{"formula": "bare Ta(110)", "case": "surface Ta atom (bonded to H and 10 Ta; level with the adsorbate-free surface's top heavy atom; one of 2 alike) beside the adsorbed product of the step N2H4 → NHNH2* + H* (N2H4 dissociates at a bond to H), coverage 0.81 per nm²", "xc": "r²SCAN ΔSCF on r²SCAN+rVV10 geometries", "remark": "the product may have lower forms", "BE(Ta 4f7/2) relative to the Fermi edge with single-line experimental calibration [eV]": 22.01, "Ta 4f7/2 core-level shift with respect to the substrate line [eV]": 0.45, "ΔBE_initial(Ta 4f7/2) vs. substrate peak [eV]": 0.56, "Ta 4f7/2 final-state shift vs. the substrate line [eV]": -0.11}
{"formula": "distorted cubic TaN(100) without adsorbates", "case": "surface Ta atom (bonded to 5 N, and to C of the adsorbate; 0.5 Å below the adsorbate-free surface's top heavy atom) beside intact adsorbed acetone, coverage 0.65 per nm²", "xc": "r²SCAN ΔSCF on r²SCAN+rVV10 geometries", "remark": "its lab check passed, but had no case like this; the thin slab distorts; the surface is metastable, as it has a lower form; the slab is probably too thin, so it may be 0.4 eV off; its calibration, in a metal, may not carry over", "BE(Ta 4f7/2) relative to the Fermi edge with single-line experimental calibration [eV]": 23.57}